DFT results

[DFT (r2SCAN)] orthorhombic Cu3NbSe2S2 (Cmm2), ε_biax = -1% in the (001) plane: theoretical direct band gap = 2.102 eV